r2SCAN predicts that tetragonal Fe2RuPb3O9 (space group #123) (remark: doubtful) has an average volume per atom of 12.0 Å³/atom.
PBEsol+DMFT predicts that TaNiPt (space group C2/m) has a max. long-lived d moment (PM state) of 0.054 μB, a largest unscreened (instantaneous) d-shell local moment of 1.044 μB and a quasiparticle mass enhancement factor m*/mb of 1.126.
PBEsol predicts that tetragonal AlNaSi (space group #129) (+2% biaxial strain parallel to (001)) has an average DOS within approximately ±0.2 eV of the Fermi level of 0.144 states/eV per atom, an energy difference ΔE with respect to the unstrained lattice of 4.708 meV per atom and a mean in-plane normal stress in the tension-positive convention of 1.979 GPa.
r2SCAN gives hexagonal Co6ZrGe4Si2 (space group #187) (+3% biaxial strain parallel to (0001)) a strain along the (0001) plane normal of -1.516 %.
HSE06 predicts that cubic Na3SF (space group #221) has an energy at which optical absorption first reaches 10 per micrometre of 4.500 eV, a reflectivity R(λ = 589 nm) of 8.096 %, an index of refraction n for 589 nm light of 1.795, an extinction coefficient k at 589 nm of 0.000, an index of refraction n for 193 nm light of 2.094 and an extinction coefficient k at 193 nm of 0.558.
vdW-DF2 predicts that rhombohedral AlHf2N (space group #160) has an average DOS within approximately ±0.2 eV of the Fermi level of 0.391 states/eV per atom and a Fermi-surface average of vF of 4.736 10⁵ m/s.
r2SCAN predicts that monoclinic Bi2Sn3Se3Te3 (space group #12) has a shortest Sn nearest-neighbour distance of 2.889 Å and a d_max from Sn to its first coordination shell of 3.166 Å.
PBEsol predicts that hexagonal ordered Ta0.375Nb0.625N (space group #187) (P-6m2 site ordering, fraction of unlike pairs = 6%) has an average volume per atom of 10.6 Å³/atom.
rVV10 gives C9H5N (space group P-1) (+1.5% biaxial strain in the (001) plane) an energy difference ΔE with respect to the unstrained lattice of 0.261 meV per atom and a mean in-plane normal stress in the tension-positive convention of 0.253 GPa.
r2SCAN gives monoclinic FeCaOTe (space group #11) (+1% biaxial strain parallel to (001)) a net spin moment of 0.00 μ_B/atom.
PBEsol predicts that NbRh2Zn (space group I4/mmm) has an elastic-constant Debye temperature TD of 386.4 K.
r2SCAN predicts that orthorhombic SnAuCuAg (space group #47) has an average volume per atom of 17.4 Å³/atom.
PBEsol gives hexagonal CdAlZr4C2 (space group #187) an average DOS within approximately ±0.2 eV of the Fermi level of 0.593 states/eV per atom.
M06 gives orthorhombic Li2MgSiS2Se2 (space group #42) a calculated E_gap of 4.25 eV.
PBEsol predicts that cubic CdAuLaCa (space group #216) has a minimum optical phonon frequency ω_min at the Γ point (imaginary modes negative) of 50.32 cm-1.
r2SCAN predicts that orthorhombic Ga4PAsSb2 (space group #38) (P = 1 GPa) has a calculated E_gap of 0.39 eV.
PBEsol predicts that tetragonal RuCaBa2Se6 (space group #87) has an average volume per atom of 26.6 Å³/atom.
r2SCAN gives Ru2CoPt4Cu (space group P4/mmm) (-1.5% biaxial strain in the (001) plane) an average DOS within approximately ±0.2 eV of the Fermi level of 0.888 states/eV per atom, a spin polarisation near the Fermi level of -20.68 % and a maximum spin magnetic moment on a single atom of 2.267 μB.
MACE-MPA-0 (machine-learned potential) gives tetragonal CuUBa2O6 (space group #87) an average volume per atom of 15.5 Å³/atom.
r²SCAN+rVV10 predicts that Li3CoC4 (space group Immm) has an average volume per atom of 9.9 Å³/atom.
PBEsol gives monoclinic Ni2PdNbSi4 (space group #6) (constrained to the HfPdNi2Si4 lattice) an average DOS within approximately ±0.2 eV of the Fermi level of 0.379 states/eV per atom.
rigid-ion Morse (force field) gives cubic ordered Zr0.75Ti0.25O2 (space group #215) an average volume per atom of 11.1 Å³/atom.
TM gives tetragonal Sb2Al2NAs3 (space group #115) an average volume per atom of 23.0 Å³/atom.
RS-DDH gives tetragonal In2Ca3O6 (space group #139) a calculated E_gap of 3.11 eV.
HSE06 predicts that orthorhombic Al5P2AsSb2 (space group #44) has a d_max from Sb to its first coordination shell of 2.613 Å.
WC gives monoclinic ZrHf2Pb2O8 (space group #12) (P = 20 GPa) an electron band mass of 1.10 mₑ.
PBEsol gives monoclinic TiRuBi2O6 (space group #12) (P = 8 GPa) an average DOS within approximately ±0.2 eV of the Fermi level of 0.365 states/eV per atom.
PET-OMAD-S (machine-learned potential) predicts that orthorhombic ZnK2S2 (space group #72) has a ΔEf of -1.09 eV atom⁻¹.
PBEsol gives tetragonal In2ZnTa (space group #123) an average volume per atom of 18.3 Å³/atom.
N12 predicts that tetragonal NiPtCo5Fe7 (space group #99) has an average DOS within approximately ±0.4 eV of the Fermi level of 1.038 states/eV per atom, a spin polarisation near the Fermi level of -66.83 % and a maximum spin magnetic moment on a single atom of 2.687 μB.
HSE06 predicts that tetragonal Zr3Sr4O10 (space group #139) (+3% axial strain along [100] at fixed cross-section) has a mean distance to the closest neighbouring atom of 2.216 Å, a shortest Zr nearest-neighbour distance of 2.059 Å and a d_max from Zr to its first coordination shell of 2.130 Å.
HSE06 predicts that tetragonal Al2MnV (space group #123) (-1.5% biaxial strain parallel to (001)) has an average DOS within approximately ±0.2 eV of the Fermi level of 0.339 states/eV per atom, a spin polarisation near the Fermi level of -29.95 % and a maximum spin magnetic moment on a single atom of 3.365 μB.